Computed values

According to r²SCAN+rVV10 with HSE06 band edges, HfSe2 on MoSeTe (remark: unreliable, as it has next to no gap) has a barrier height for electrons going from MoSeTe to HfSe2 of -1.26 eV.
At the r²SCAN+rVV10 with HSE06 band edges level, indium monoselenide/ZnPS3 bilayer shows a barrier height for electrons going from ZnPS3 to InSe of -0.737 eV.
At the r²SCAN+rVV10 with HSE06 band edges level, bismuth oxybromide/cadmium iodide bilayer shows a barrier height for electrons going from CdI2 to BiOBr of -1.31 eV.
According to r²SCAN+rVV10 with HSE06 band edges, WTe2 on MoSSe has a barrier height for electrons going from MoSSe to WTe2 of 0.0531 eV.
According to r²SCAN+rVV10 with HSE06 band edges, Bi2Se3 on WSi2N4 has a barrier height for electrons going from WSi2N4 to Bi2Se3 of -2.45 eV.
According to r²SCAN+rVV10 with HSE06 band edges, Bi2Te3 on GeH has a barrier height for electrons going from GeH to Bi2Te3 of -1.84 eV.
According to r²SCAN+rVV10 with HSE06 band edges, In2Se3-oct/palladium disulfide bilayer has a barrier height for electrons going from PdS2 to In2Se3-oct of -1.33 eV.
At the r²SCAN+rVV10 with HSE06 band edges level, bismuth selenide/SiH bilayer shows a barrier height for electrons going from SiH to Bi2Se3 of -2.76 eV.